Simulation summary

When pyrrole adsorbed on clean Cu(111) (0.88 nm² periodic slab model) is calculated with r²SCAN+rVV10, the nearest-neighbor distance from the molecule's C to surface Cu is 2.63 angstrom and the net Bader charge on the adsorbed molecule is 0.11 e.